crystal	symmetry	theory	heat of formation [eV atom⁻¹]
Ba2S2Se2V	I4/mmm	HSE06 hybrid DFT	-1.71